Q: What does HSE06 + Boltzmann transport with a constant relaxation time give for D019 AlLa$_3$ (crystal structure from r2SCAN) (remark: the same calculation in r2SCAN missed its lab check on Hall coefficients for a constant mean free path; a component's sign depends on the scattering that is assumed)?
A: The ordinary Hall coefficient for B ∥ a and ω$_{cτ}$ ≪ 1 at 295 K (R$_H$ < 0 for electrons) is 0.041 ×10⁻¹⁰ m³/C, the low-field ordinary R$_H$ (295 K, H ∥ c) is -3.33 ×10⁻¹⁰ m³/C and the direction-averaged initial slope dρ_H/dB of the ordinary Hall resistivity at 295 K (negative if electron-like) is -1.08 ×10⁻¹⁰ m³/C.

Task: estimate the r2SCAN+SOC + Boltzmann transport with a constant mean free path result for YIrGe [Pnma] (r2SCAN structure, axes b < a < c) (remark: the same calculation in r2SCAN missed its lab check; the mean Hall coefficient's sign depends on the scattering that is assumed).
Answer: ordinary Hall coefficient for B ∥ a and ω$_{cτ}$ ≪ 1 at 295 K (R$_H$ < 0 for electrons) 5.47 ×10⁻¹⁰ m³/C, ordinary Hall coefficient R$_0$ at 295 K in a weak field parallel to b (negative for electron-like carriers) 3.08 ×10⁻¹⁰ m³/C, low-field ordinary R$_H$ (295 K, H ∥ c) -10.4 ×10⁻¹⁰ m³/C and direction-averaged initial slope dρ_H/dB of the ordinary Hall resistivity at 295 K (negative if electron-like) -0.614 ×10⁻¹⁰ m³/C

Q: What does HSE06 + Boltzmann transport with a constant mean free path give for A15 Mo3Si [Pm-3n] (r2SCAN structure) (remark: the same calculation in r2SCAN missed its lab check; the mean Hall coefficient's sign depends on the scattering that is assumed)?
A: The 295 K ordinary Hall coeff. (low field, − for electrons, + for holes) is -0.556 ×10⁻¹⁰ m³/C.

Task: estimate the HSE06 + Boltzmann transport with a constant mean free path result for the Au-Be compound Au$_2$Be [I4/mmm, #139] (crystal structure from r2SCAN) (remark: the same calculation in r2SCAN missed its lab check; the mean Hall coefficient's sign depends on the scattering that is assumed).
Answer: ordinary Hall coefficient for B ∥ a and ω$_{cτ}$ ≪ 1 at 295 K (R$_H$ < 0 for electrons) -0.379 ×10⁻¹⁰ m³/C, low-field ordinary R$_H$ (295 K, H ∥ c) 0.403 ×10⁻¹⁰ m³/C and direction-averaged initial slope dρ_H/dB of the ordinary Hall resistivity at 295 K (negative if electron-like) -0.119 ×10⁻¹⁰ m³/C

Task: estimate the LAK + Boltzmann transport with a constant mean free path result for Mg3Sn [P63/mmc] (r2SCAN structure) (remark: the same calculation in r2SCAN missed its lab check; a component's sign depends on the scattering that is assumed).
Answer: ordinary Hall coefficient for B ∥ a and ω$_{cτ}$ ≪ 1 at 295 K (R$_H$ < 0 for electrons) -1.53 ×10⁻¹⁰ m³/C, low-field ordinary R$_H$ (295 K, H ∥ c) -1.26 ×10⁻¹⁰ m³/C and direction-averaged initial slope dρ_H/dB of the ordinary Hall resistivity at 295 K (negative if electron-like) -1.44 ×10⁻¹⁰ m³/C

Task: estimate the LAK + Boltzmann transport with a constant mean free path result for Ti2Cd [I4/mmm] (r2SCAN structure) (remark: the same calculation in r2SCAN missed its lab check; a component's sign depends on the scattering that is assumed).
Answer: ordinary Hall coefficient for B ∥ a and ω$_{cτ}$ ≪ 1 at 295 K (R$_H$ < 0 for electrons) 9.49 ×10⁻¹⁰ m³/C, low-field ordinary R$_H$ (295 K, H ∥ c) -7.67 ×10⁻¹⁰ m³/C and direction-averaged initial slope dρ_H/dB of the ordinary Hall resistivity at 295 K (negative if electron-like) 3.77 ×10⁻¹⁰ m³/C

Task: estimate the PBEsol + Boltzmann transport with a constant relaxation time result for the lanthanum ruthenium silicide LaRuSi$_3$ [I4mm, #107] (crystal structure from r2SCAN) (remark: the same calculation in r2SCAN missed its lab check on Hall coefficients for a constant mean free path).
Answer: ordinary Hall coefficient for B ∥ a and ω$_{cτ}$ ≪ 1 at 295 K (R$_H$ < 0 for electrons) 1.08 ×10⁻¹⁰ m³/C, low-field ordinary R$_H$ (295 K, H ∥ c) 1.91 ×10⁻¹⁰ m³/C and direction-averaged initial slope dρ_H/dB of the ordinary Hall resistivity at 295 K (negative if electron-like) 1.35 ×10⁻¹⁰ m³/C

Task: estimate the r2SCAN + Boltzmann transport with a constant relaxation time result for ditantalum nitride [P-3m1, #164] (crystal structure from r2SCAN) (remark: this method missed its lab check on Hall coefficients for a constant mean free path).
Answer: ordinary Hall coefficient for B ∥ a and ω$_{cτ}$ ≪ 1 at 295 K (R$_H$ < 0 for electrons) -1.45 ×10⁻¹⁰ m³/C, low-field ordinary R$_H$ (295 K, H ∥ c) -1.38 ×10⁻¹⁰ m³/C and direction-averaged initial slope dρ_H/dB of the ordinary Hall resistivity at 295 K (negative if electron-like) -1.43 ×10⁻¹⁰ m³/C

Task: estimate the r2SCAN + Boltzmann transport with a constant relaxation time result for BaIr2Si2 [P21/c] (r2SCAN structure, axes b < c < a) (remark: this method missed its lab check on Hall coefficients for a constant mean free path; so anisotropic that a polycrystal's value can lie far from the mean).
Answer: direction-averaged initial slope dρ_H/dB of the ordinary Hall resistivity at 295 K (negative if electron-like) 1.70 ×10⁻¹⁰ m³/C

Q: What does HSE06 + Boltzmann transport with a constant mean free path give for LaCuAl3 [I4mm] (r2SCAN structure) (remark: the same calculation in r2SCAN missed its lab check)?
A: The ordinary Hall coefficient for B ∥ a and ω$_{cτ}$ ≪ 1 at 295 K (R$_H$ < 0 for electrons) is 4.57 ×10⁻¹⁰ m³/C, the low-field ordinary R$_H$ (295 K, H ∥ c) is 4.13 ×10⁻¹⁰ m³/C and the direction-averaged initial slope dρ_H/dB of the ordinary Hall resistivity at 295 K (negative if electron-like) is 4.42 ×10⁻¹⁰ m³/C.

Q: What does r2SCAN+SOC + Boltzmann transport with a constant relaxation time give for the Pt-In compound Pt$_3$In$_7$ [Im-3m, #229] (crystal structure from r2SCAN) (remark: the same calculation in r2SCAN missed its lab check on Hall coefficients for a constant mean free path; the mean Hall coefficient's sign depends on the scattering that is assumed)?
A: The 295 K ordinary Hall coeff. (low field, − for electrons, + for holes) is -0.630 ×10⁻¹⁰ m³/C.

Task: estimate the LAK + Boltzmann transport with a constant relaxation time result for the lutetium palladium silicide LuPd$_2$Si$_2$ [I4/mmm, #139] (crystal structure from r2SCAN) (remark: the same calculation in r2SCAN missed its lab check on Hall coefficients for a constant mean free path).
Answer: ordinary Hall coefficient for B ∥ a and ω$_{cτ}$ ≪ 1 at 295 K (R$_H$ < 0 for electrons) 0.709 ×10⁻¹⁰ m³/C, low-field ordinary R$_H$ (295 K, H ∥ c) -0.815 ×10⁻¹⁰ m³/C and direction-averaged initial slope dρ_H/dB of the ordinary Hall resistivity at 295 K (negative if electron-like) 0.201 ×10⁻¹⁰ m³/C